gaseous GaMe2(iPr-amd), name: (N,N'-diisopropylacetamidinato)dimethylgallium by ωB97M-V//ωB97X-D3(BJ) (remark: the ion is at best metastable) → C 2p share of the extra electron's orbital in the relaxed anion 46 %, N 2p share of the extra electron's orbital in the relaxed anion 28 %, H 1s share of the extra electron's orbital in the relaxed anion 8 %, C 2s share of the extra electron's orbital in the relaxed anion 6 %, Ga 4p share of the extra electron's orbital in the relaxed anion 5 %, share of the extra electron's orbital in the relaxed anion that lies outside the free atoms' occupied shells 8 %